Simulation summary

1. pristine TiN(100), reaction RuCpEt(CO)2 → Ru(C5H5)Et(CO)* + CO* (RuCpEt(CO)2 = dicarbonyl(cyclopentadienyl)(ethyl)ruthenium), 1.16 nm² supercell: r2SCAN+rVV10 Ru–C separation at the saddle point for the bond that breaks 2.79 Å, lower bound on the saddle-point imaginary frequency 84 cm-1
2. amorphous SiO2 with 4.1 OH per nm², reaction O-H* + Co(iPr-amd)2 → O-Co(iPr-amd)* + HiPr-amd (Co(iPr-amd)2 = bis(N,N'-diisopropylacetamidinato)cobalt), 1.45 nm² cell: ωB97M-V//r2SCAN+rVV10 (remark: r2SCAN+rVV10 missed its lab check on barriers; from a constrained structure, not a true saddle; one patch of a glass that a learned potential made; the slab has a lower form) activation barrier from the adsorbed state 0.61 eV, ΔE_TS (vs. separated reactants) -0.97 eV
3. bare Ru(0001), H2 adsorbed on a full inhibitor layer of CF3COOH (bound by CF3COOH → C2O2F3* + ½ H2; 6.3 per nm²), 1.57 nm² cell: rev-vdW-DF2//r2SCAN+rVV10 (remark: r2SCAN+rVV10 missed its lab check on layers' densities and losses) molecular adsorption energy (negative if bound) -0.46 eV
4. distorted bare cubic TaN(100) surface, reaction hexyne → C6H9* + H* (by C-H scission, with the H going to the surface's N; hexyne = 3-hexyne), 1.54 nm² supercell: RPBE//r2SCAN+rVV10 (remark: r2SCAN+rVV10 missed its lab check on barriers; a structure isn't fully relaxed; its electronic state is in doubt; the ideal slab's distortion is peculiar to this cell) activation barrier from the adsorbed state 1.82 eV, ΔE_TS (vs. separated reactants) 0.88 eV